| compound | symmetry | method | result |
|---|---|---|---|
| Y3HfZr2P6 | C2/m | r2SCAN | avg. distance from Hf to its 6 NNs 2.654 Å; avg. distance from Zr to its 6 NNs 2.677 Å |
| Hf2SnS6 | C2/m | r2SCAN+D3(BJ) | avg. distance from Hf to its 6 NNs 2.548 Å |
| Sc3HfZr2P6 | C2/m | r2SCAN | avg. distance from Hf to its 6 NNs 2.629 Å; avg. distance from Zr to its 6 NNs 2.650 Å |
| Zn2HfSnO6 | P21/c | r2SCAN | avg. distance from Hf to its 6 NNs 2.088 Å; avg. distance from Sn to its 6 NNs 2.068 Å |
| Hf3SiO8 | Immm | PBEsol | avg. distance from Hf to its 6 NNs 2.068 Å |